Formula; Symmetry; Method; Remark; ZrTiO₄–HfTiO₄ mixing energy (I-4m2 endmembers as reference) [meV per atom]
ordered Hf₀.₂₅Zr₀.₂₅Ti₀.₅O₂; #21; PET-OMAD-S (machine-learned potential); doubtful: the cell and its end members may not have kept one structure; 0.327